crystal  symmetry  case  theory  result
MoS2  -  lattice Mo atom given an initial recoil energy, 2H polytype, bonded to 6 S, 150-atom cell at 0 K, at r2SCAN+rVV10's lattice, kicked along [-0.32 1 -0.68 -0.47], 16° from pointing at a bonded neighbour, on a line that passes 0.7 Å from the S atom 2.3 Å ahead  r2SCAN molecular dynamics  greatest kinetic energy of any other atom (after a recoil of 24.8 eV) 10.5 eV
SiC  P63mc  recoiling C atom, 4H polytype, on one of the polytype's inequivalent sites, bonded to 4 Si, 192-atom cell at 0 K, kicked about 3° off [000-1], 3° from pointing at a bonded neighbour, on a line that passes 0.1 Å from the Si atom 1.9 Å ahead  r2SCAN molecular dynamics  greatest kinetic energy of any other atom (after a recoil of 11.9 eV) 5.7 eV; greatest kinetic energy of any other atom (after a recoil of 14.3 eV) 7.1 eV; greatest kinetic energy of any other atom (after a recoil of 17.2 eV) 9.0 eV; greatest kinetic energy of any other atom (after a recoil of 20.6 eV) 11.1 eV; greatest kinetic energy of any other atom (after a recoil of 24.8 eV) 13.9 eV; greatest kinetic energy of any other atom (after a recoil of 29.7 eV) 17.4 eV
AlSb  F-43m  recoiling Sb atom, bonded to 4 Al, 144-atom cell at 0 K, kicked about 3° off [111], 68° from pointing at a bonded neighbour, on a line that passes 2.3 Å from the Al atom 4.6 Å ahead  r2SCAN molecular dynamics  greatest kinetic energy of any other atom (after a recoil of 6.91 eV) 1.4 eV; greatest kinetic energy of any other atom (after a recoil of 8.29 eV) 1.5 eV; greatest kinetic energy of any other atom (after a recoil of 9.95 eV) 2.1 eV; greatest kinetic energy of any other atom (after a recoil of 11.9 eV) 1.3 eV; greatest kinetic energy of any other atom (after a recoil of 13.1 eV) 0.6 eV; greatest kinetic energy of any other atom (after a recoil of 14.3 eV) 0.8 eV
Si2N2O  -  lattice N atom given an initial recoil energy, sinoite structure, axes c < b < a, bonded to 3 Si, 200-atom cell at 0 K, kicked along [0.71 -0.33 1], 32° from pointing at a bonded neighbour, on a line that passes 0.9 Å from the Si atom 1.4 Å ahead  r2SCAN molecular dynamics  greatest kinetic energy of any other atom (after a recoil of 29.7 eV) 5.4 eV